DFT results

formula & case & method & remark & onset energy of the oxygen K-edge NEXAFS spectrum at the 0.25 Mb level [eV] & centroid energy of the O K-edge absorption spectrum between 528 and 548 eV [eV] & energy of the 1st of 4 peaks in the oxygen K-edge X-ray absorption spectrum [eV] & O K-edge NEXAFS peak energy (2nd peak out of 4) [eV] & O K-edge absorption peak energy (3rd of 4 peaks) [eV] & position of the 4th of 4 absorption peaks at the O K edge [eV] \\
\hline
amorphous InGaZnO4 of low density (5.24 g/cm³) & O atom (neighbours Ga at 1.79 Å (which has 4 O), Ga at 1.79 Å (4 O); 2.98 Å from the defect) at an O vacancy (charge +2; the missing O was bonded to 2 In and 2 Zn; nearest metals Zn at 2.3 Å, Zn at 3.1 Å, In at 3.1 Å and In at 3.2 Å), 1 eV broadening, energy scale calibrated to ZnO's measured peak & r2SCAN with half a core hole & such values missed their lab check; a learned potential made the glass & 531.66 & 538.81 & 535.1 & 537.2 & 540.7 & 543.0 \\